Simulation summary

With HSE06 on r2SCAN geometries, we obtain for an O atom (bonded to 1 Ga and 3 Zn; 2.72 Å from the defect) at an O vacancy holding one H (charge +1; as H on metal; the missing O was bonded to 1 Ga and 3 Zn; nearest metals Ga at 1.8 Å, Zn at 1.9 Å, Zn at 2.9 Å, Zn at 3.1 Å and Ga at 3.3 Å) in amorphous phase of InGaZnO4 (3 K/ps quench) (remark: such values missed their lab check; a learned potential made the glass; includes a lasting rearrangement of the glass) a quadrupole coupling C_Q of ¹⁷O of 1.81 MHz.